DFT results

hybrid DFT (HSE06) gives a vanadium substitutional on Si (site 2 of 3) in orthorhombic BaSi2 (#62) (1 in every 16 substituted) a net spin magnetization integrated over the cell of 3 Bohr magnetons and a maximum spin magnetic moment on a single atom of 2.628 Bohr magnetons.
BEEF-vdW gives a Ta substitutional on Ni in ilmenite-type NiTiO3 (1 in every 8 substituted) (remark: not the ground state) a net spin magnetization integrated over the cell of 11 Bohr magnetons and a maximum spin magnetic moment on a single atom of 1.404 Bohr magnetons.
DFT (PBEsol) gives a Si substitutional on Bi in orthorhombic bismuth chromium oxide (BiCrO3) (#62) (1 in every 8 substituted) (remark: not the ground state) a net spin magnetization integrated over the cell of 23 Bohr magnetons and a maximum spin magnetic moment on a single atom of 2.443 Bohr magnetons.
DFT (r2SCAN) gives Ba substituting for Cs in Cs2NaFeBr6 (I4/mmm) (1 in 6) (remark: not the ground state) a net spin magnetization integrated over the cell of 14 Bohr magnetons and a maximum spin magnetic moment on a single atom of 3.978 Bohr magnetons.